With r2SCAN, we obtain for Mn2Co8Ir10B (manganese cobalt iridium boride) [#166] a bulk modulus of 254 GPa.
Calculations on Ba3TiNb32O56 (barium titanium niobium oxide) [#6] with r2SCAN yield a density of 6.23 g/cm³ and a cohesive energy of 6.82 eV/atom.
Calculations on Ba2(SO4)2·H2O [#4] with r2SCAN yield a net magnetic moment of 0.00 μB per atom.
With r2SCAN+rVV10, we obtain for the (0001) surface of CsSc4Zr3N8 [P-6m2] a surface energy of 0.30 J/m².
Calculations on Be31InPTe31 [#8] with r2SCAN yield a net magnetic moment of 0.00 μB per atom.
Calculations on AcNi2As2 (actinium nickel arsenide) [#62] with PBEsol yield a net magnetic moment of 0.00 μB per atom.
With a fit to the RPA's screening (on r2SCAN's bands), we obtain for natisite-type Li2TiGeO5 an inverse range of the screening of 1.38 Å⁻¹.
With r2SCAN, we obtain for Ta20C19 (tantalum carbide) [#12] a volume of 11.3 Å³ per atom.
With r2SCAN+U+rVV10, we obtain for CuCrO4 [P-1] a density of 3.80 g/cm³ and an energy above competing phases of 26 meV/atom.
Calculations on LiSr2BiSe (lithium strontium bismuth selenide) [#11] with DD-r2SCANH with spin-orbit coupling yield an excess of the least direct gap over the band gap by DD-r2SCANH of 0.00 eV.
With HSE06, we obtain for Ag5Pb3Zn8In(AsO4)12 [#5] a calculated band gap of 1.26 eV.
Calculations on Li2Zn11Ni9Al2O24 [P-3m1] with r2SCAN+U yield a shear modulus of 77 GPa and a Young's modulus of 205 GPa.
With r2SCAN, we obtain for Ti5N4 (titanium nitride) [#15] a formation energy of -1.81 eV per atom.
Calculations on the Hf-Ni-Al compound HfNiAl [#74] with r2SCAN yield a net magnetic moment of 0.00 μB per atom.
Calculations on Ba2MgF6 (barium magnesium fluoride) [#139] with r2SCAN yield a volume of 14.8 Å³ per atom.
With r2SCAN, we obtain for the Co-Ni-Pt compound CoNi3Pt2 [#10] a net magnetic moment of 0.88 μB per atom.